Calculated properties

We ran DFT (r2SCAN) on MgNi₂Al [P4/mmm] (+2.25% axial strain in the [110] direction) (remark: without LO-TO splitting) and found that its highest-frequency Γ mode without LO–TO splitting is 334 cm-1. We ran r²SCAN+rVV10 on MnIr₂Ga [P4/mmm] and found that its net spin moment is 1.0 μB per atom. We ran hybrid DFT (HSE06) on Hf₂NbC₃ [P3̄m1] (+1.6% axial strain in the [0001] direction) and found that its lowest optical-branch frequency at the BZ center (negative for an imaginary mode) is 115.8 cm-1. When HfSiCSn [P3m1] (on the lattice of GeSiCSn) is calculated with hybrid DFT (HSE06), the lowest optical-branch frequency at the BZ center (negative for an imaginary mode) is 95.70 cm-1.